Calculated properties

HfO2 (P21/c) (baddeleyite structure, axes a < b < c, β = 100°, in tension along [100], other stresses relaxed) was studied in r2SCAN meta-GGA, where its bond distance r_Hf–O (bond with the largest elongation, ε_tensile = 10%) equals 2.246 Å, its bond distance r_Hf–O (bond with the largest elongation, ε_tensile = 11.2%) equals 2.291 Å and its bond distance r_Hf–O (bond with the largest elongation, ε_tensile = 11.6%) equals 2.330 Å.